compound; case; functional; remark; result
aqueous Al-N scission with the HF/H3O⁺ pair as the etchant (AlCl2(H2O)-NHAl(OH)2(H2O) cluster for AlN); pathway with the new ligand coordinating to the metal first, 3 additional explicit waters, preformed etchant complex at 1 mol/L; ωB97M-V/C-PCM//B3LYP-D4; "this method missed its lab check; the metal has fewer neighbors than in many solids, so may react far more easily than its film; the metal may hold too few waters; ωB97M-V's barriers on metals are below measured ones; forms with a further bridge, which can be much lower, were left out"; "Gibbs energy of activation at 25 °C taken as the largest increase from the reactants or any preceding minimum 57.1 kJ/mol; decadic logarithm of the Eyring–Polanyi rate per bond in s⁻¹ at 25 °C with the pre-formed etchant complex at 1 mol dm⁻³ 2.8"
the aqueous cleavage of the Si-Si bond of Si(SiH3)F2-SiH3 (a cluster model of silicon) by OH⁻; 2 further explicit waters, etchant at 1 mol/L, an alternative to the lowest path found, associative path; r²SCAN-D4/SMD//B3LYP-D4; "this method missed its lab check; rough, as a constrained structure stands in for a saddle"; Gibbs energy of activation at 25 °C taken as the largest increase from the reactants or any preceding minimum 42.4 kJ/mol
aqueous cleavage of the Si-Si bond of SiF3-SiH2PH2 (a cluster model of phosphorus-doped silicon) by F⁻; with 3 extra explicit water molecules and 1 M etchant, via an associative route other than the lowest route identified; DLPNO-CCSD(T)/CBS//B3LYP-D4 plus ωB97M-V/SMD solvation; "this method missed its lab check; rough, as a constrained structure stands in for a saddle"; Gibbs energy of activation at 25 °C taken as the largest increase from the reactants or any preceding minimum 75.8 kJ/mol
Si-Si bond of SiH(OH)-Si on an edge of an H-terminated ten-atom silicon cluster (a (100) surface model), oxidized by peroxyacetic acid in the presence of HF in water; +3 explicit H2O, [etchant] = 1 mol/L, preassociated, alternative to the lowest path, stepwise oxidation; ωB97M-V/C-PCM//B3LYP-D4; this method missed its lab check; Gibbs energy of activation at 25 °C taken as the largest increase from the reactants or any preceding minimum 86.3 kJ/mol
wet-etch step in which HF in water breaks the Si-C bond of the SiC or SiCO model cluster SiF3-CH2Si(OH)3; with 3 extra explicit water molecules and 1 M etchant, via an associative route; ωB97M-V/C-PCM//B3LYP-D4; this method missed its lab check; "Gibbs energy of activation at 25 °C taken as the largest increase from the reactants or any preceding minimum 143.3 kJ/mol; base-10 logarithm of the per-bond Eyring rate in s⁻¹ at 25 °C and an etchant concentration of 1 mol L⁻¹ -12.3"
aqueous-phase oxidation of Si(SiH3)(OH)2-SiH3 (a model cluster for silicon) by HO2⁻ at the Si-Si bond; oxidation via a stepwise pathway, no additional explicit solvent water, etchant at 1 M; ωB97M-V/SMD//B3LYP-D4; "this method missed its lab check; with so few waters the barrier may be far off"; "Gibbs energy of activation at 25 °C taken as the largest increase from the reactants or any preceding minimum 24.9 kJ/mol; base-10 logarithm of the per-bond Eyring rate in s⁻¹ at 25 °C and an etchant concentration of 1 mol L⁻¹ 8.4"
wet-chemical Si-H bond oxidation by aqueous H2O2 in a SiH(SiH3)(OH)-H cluster representing silicon; explicit solvation by 3 extra waters, 1 molar etchant, oxidation in more than one elementary step; ωB97M-V/SMD//B3LYP-D4; this method missed its lab check; "Gibbs energy of activation at 25 °C taken as the largest increase from the reactants or any preceding minimum 123.7 kJ/mol; base-10 logarithm of the per-bond Eyring rate in s⁻¹ at 25 °C and an etchant concentration of 1 mol L⁻¹ -8.9; log10 of the bimolecular Eyring rate constant per bond (L mol⁻¹ s⁻¹, 25 °C, dilute limit) -8.9"
hydrolytic cleavage of the silicon–carbon bond of the low-k organosilicate model compound Si(OH)3-CH3 by H3O⁺ in aqueous acid; 4 additional explicit H₂O, etchant at 1 mol L⁻¹, alternative pathway (direct, no adduct) rather than the lowest found; PBE0-D3(BJ)/SMD//B3LYP-D4; "this method missed its lab check; probably too high, as the hydronium must stay beside the bond"; Gibbs energy of activation at 25 °C taken as the largest increase from the reactants or any preceding minimum 165.4 kJ/mol